DFT results

H-doped Al Σ5 (310)[001] symmetric tilt grain boundary (fcc) (solute on the Al site 0.3 Å away from the interface plane, boundary area of 1.01 nm² per solute atom) was studied in r2SCAN (remark: this method missed its lab check; the solute relaxes over 1 Å off that site), where its E_seg relative to an interstitial site in bulk Al (negative if bound) equals -0.01 eV.